Calculations on aluminum-doped HfO₂ in the polar Pca2_1 phase, Al on 12.5% of cation sites with compensating V_O on 3.12% of O sites (film orientation (001), -2% biaxial strain, Hf₂₈Al₄O₆₂ simulation cell, one quasi-random structure) with r²SCAN+rVV10 (remark: a more distorted form of the stress-free polar phase is lower) yield an average Bader charge of O of -1.40 e.